Calculated properties

[HSEsol] Nb14MoIn in P4/mmm, neutral Va_Nb (site 1 of 5), supercell of 32 atoms: density of states within about 0.4 eV of the Fermi energy = 0.907 states/eV per atom
[DFT (r2SCAN)] WAl5 in P6_322, Y_W, sublattice concentration 1/8: cell parameter a = 4.909 Å, c lattice constant = 8.921 Å, ⟨d_NN⟩ (dopant site, 12-fold coordination) = 2.894 Å, ΔV/V (per-atom volumes) = 2.697 %
[HISS] Hf3CrAl2C2 in P3m1: largest on-site spin moment = 2.591 Bohr magnetons
[hybrid DFT (HSE06)] Y2Co4GaGe3 in P-4m2, Si_Ga, sublattice concentration 1/4: substitution energy = -0.78 eV
[r2SCAN+D3(BJ)] ordered ZrS0.4Se1.6 in P-1, Bi_S, sublattice concentration 1/4: substitution energy = 3.41 eV
[PBEsol0] Ti2Sn3S6Se4 in P3m1, neutral Se_S (site 4 of 6), supercell of 45 atoms: theoretical maximum gap around the Fermi energy = 1.397 eV, theoretical energy of the lowest unoccupied state relative to the highest occupied state = 1.397 eV
[DFT (r2SCAN)] Mn2Al(110) slab in I4/mmm, slab thickness = 9.7 Å: avg. NN distance r_NN = 2.337 Å, slab thickness d between the centres of the outermost atoms = 8.303 Å, smallest interatomic separation = 2.210 Å
[hybrid DFT (HSE06)] SnGe7Te8 in Pm: theoretical maximum gap around the Fermi energy = 0.639 eV, theoretical energy of the lowest unoccupied state relative to the highest occupied state = 0.639 eV
[DFT-PBEsol] TiCr2 in Fd-3m, Ca_Ti, sublattice concentration 1/8: substitution energy = 3.86 eV
[DFT-PBEsol] Zn2Ge3O8, slab model of the (100) surface, roughly 10 angstroms thick, using the ordered phase's crystallographic axes, outermost zinc atoms replaced by copper: net magnetic moment μ = 0.08 μB/atom
[DFT (LDA)] TiAl2 in Pmmn, neutral H_i, supercell of 24 atoms, under aluminum-rich conditions (remark: doubtful: it includes the strain energy of another functional's geometry): E_f = -0.90 eV
[r2SCAN+SOC] TaW2Mo in Immm: theoretical band gap = 0.00 eV
[HSE12] RbKZn2P2 in P-3m1: theoretical band gap = 1.78 eV
[hybrid DFT (HSE06)] Mg6Pd5Sn(010) slab in Immm, slab thickness = 10.0 Å: density of states within about 0.2 eV of the Fermi energy = 0.296 states/eV per atom
[LAK] Pd7Cu in Fm-3m (remark: doubtful): density of states within about 0.4 eV of the Fermi energy = 1.294 states/eV per atom
[PET-OMAD-S (machine-learned potential)] MoPd2Si3 in Pmc2_1: bulk modulus = 185 GPa
[DFT (r2SCAN)] ordered W0.5Mo0.5Ge2(110) slab in P4/mmm, slab thickness = 4.7 Å: density of states within about 0.2 eV of the Fermi energy = 0.637 states/eV per atom
[SevenNet-l3i5 (machine-learned potential)] Ti2N2O in Cmc2_1: lowest zone-center optical phonon frequency (negative if imaginary) = 103.7 1/cm
[DFT (r2SCAN)] CaMg5Ga2 in Immm, Si substituting for Ga, 1 in 6: density of states within about 0.4 eV of the Fermi energy = 0.339 states/eV per atom
[DFT (r2SCAN)] NaRaIrH6(110) slab in F-43m, slab thickness = 5.6 Å: theoretical band gap = 3.66 eV
[N12] Na4InBr5(100) slab in I4/m, slab thickness = 14.4 Å: ionisation energy = 4.10 eV
[DFT-PBEsol] Cr2AlC in R-3m, (11-20) surface, 8.4 Å film: WF = 4.07 eV
[MS-B86bl] ordered Hf0.5Zr0.5Ni2 in F-43m, neutral Va_Hf, supercell of 24 atoms: density of states within about 0.4 eV of the Fermi energy = 0.794 states/eV per atom
[DFT (r2SCAN)] AuIn in P2_1/m, neutral Va_In, supercell of 24 atoms: density of states within about 0.4 eV of the Fermi energy = 0.315 states/eV per atom
[LDA (VWN)] Ge2SSe3 in P-1: density of states within about 0.4 eV of the Fermi energy = 0.432 states/eV per atom
[DFT (r2SCAN)] YFeO3 orthoferrite(001) slab, slab thickness = 10.3 Å: net magnetic moment μ = 1.00 μB/atom
[GAM] Ca4BiTe2Br in I4/mmm, (100) surface, 12.5 Å film: ionisation energy = 4.00 eV
[hybrid DFT (HSE06)] spinel SnGe2N4, neutral Va_Ge, supercell size: 28 atoms, reference: pure elements (remark: doubtful: it includes the strain energy of another functional's geometry): E_f = 8.41 eV
[HSE03] MgZn2SSe2 in I-4m2, (100) surface, 9.9 Å film: CBM depth below vacuum = 3.44 eV
[r2SCAN-L] Pt2CuAl in I4/mmm, neutral Pt vacancy, 32-atom cell, from the pure elements (remark: doubtful: it includes the strain energy of another functional's geometry): E_f = 1.62 eV
[hybrid DFT (HSE06)] IrCo(001) slab in I4_1/amd, slab thickness = 7.4 Å: theoretical band gap = 0.00 eV
[DFT-PBEsol] Hf3Te in P1, P_Te, sublattice concentration 1/8: substitution energy = -1.63 eV